Within HISS, the (001) surface of Si [C2/m] (12.5 Å film, hydrogen-capped) is found to have a computed minimum direct band gap of 1.594 eV. Experimentally, bulk Si (Fd-3m) has a smallest direct gap of 3.38 eV (298 K, approximate, transition at zone centre, electromodulation reflectance).
Sn₂Ca₆NF [Fm-3m] was studied in DFT (r2SCAN), where its median ħω of optical transitions equals 2.427 eV.
Within r²SCAN+D3(BJ), MoZrHfS₆ [P312] is found to have a formation energy of -1.40 eV atom⁻¹.
Within hybrid DFT (HSE06), AlCuTi₆ [P-6m2] is found to have a near-Fermi-level density of states (DOS, window half-width ≈ 0.4 eV) of 0.911 states/eV per atom.
Within DFT (PBEsol), Ru at the Sb position (Ru_Sb) in In₄N₂PSb [Amm2] (substitution level 1/4) is found to have a near-Fermi-level density of states (DOS, window half-width ≈ 0.4 eV) of 0.225 states/eV per atom.
Within DFT (r2SCAN), Al₄Ga₃InSbAs₇ [P1] is found to have an atomic volume of 24.3 Å^3/atom.
Ge at the S position (Ge_S) in Cu₃AsS₄ [P-43m] (substitution level 1/16) was studied in DFT (PBEsol) (remark: doubtful: the average over energy may be far from the value at the Fermi level itself, and can even change the other way), where its near-Fermi-level density of states (DOS, window half-width ≈ 0.4 eV) equals 0.388 states/eV per atom.
A (010)-oriented surface of Nb₃HfC₂N₂ [Cm] (4.6 Å slab) was studied in hybrid DFT (HSE06), where its vacuum work function equals 3.85 eV.
Within PET-OMat-S (machine-learned potential), Cd at the Pd position (Cd_Pd) (5-fold site) in Ga₄Pd₃PtBa₂ [C222] (substitution level 1/9) is found to have a ΔE_sub of 1.01 eV.
A neutral Au antisite on the Pt site (Au_Pt) in AuPt [P6₃/mmc] (48 atoms per supercell) was studied in DFT (PBEsol), where its near-Fermi-level density of states (DOS, window half-width ≈ 0.4 eV) equals 0.684 states/eV per atom.
A (11-20)-oriented surface of SnCaTeO₆ [P312] (7.9 Å slab) was studied in DFT (r2SCAN), where its IP equals 7.16 eV.
Within PET-OMat-S+D3(BJ) (machine-learned potential), S at the Se position (S_Se) in P₂Se [P2₁/m] (substitution level 1/8) is found to have a ΔE_sub of -0.29 eV.
SnGe2 [I41/amd] was studied in MACE-MPA-0 (machine-learned potential), where its atomic volume equals 27.0 Å^3/atom.
A neutral Pt vacancy (V_Pt) (site 2 of 4) in AgPt₉Ta₂ [P4/mmm] (24 atoms per supercell) was studied in DFT (r2SCAN), where its near-Fermi-level density of states (DOS, window half-width ≈ 0.4 eV) equals 0.389 states/eV per atom.
A neutral B vacancy (V_B) (site 7 of 7) in B₇P₄AsSb₂ [Cm] (42 atoms per supercell) was studied in DFT (r2SCAN), where its mean outward displacement of first-shell atoms from the defect site equals -0.069 Å and its maximum atomic displacement in the host lattice equals 0.314 Å.
Within DFT-LDA, Zn₄SiGe₃O₁₂ [P-1] (remark: doubtful: it includes the strain energy of another functional's geometry) is found to have an energy relative to the composition-weighted average of ZnGeO₃ and ZnSiO₃ in their Pnma forms of 5.372 meV/atom.